At the RPBE level, Zr diffusion along the Σ9 (221)[1-10] symmetric tilt grain boundary in fcc Cu (remark: the same calculation in r2SCAN missed its lab check) shows a migration barrier of the pair of substitutional Zr and a vacancy on Cu sites (along [1-10]) of 0.83 eV and a migration barrier of the Zr interstitial or interstitialcy (along [11-4]) of 0.95 eV.